DFT results

rutile GeO2 in No. 136, -2.4% biaxial strain in the (001) plane
functional: GGA-PBEsol
bulk modulus: 275 GPa
experimental value: unstrained GeO2 (tetragonal, P42/mnm): bulk modulus 259 GPa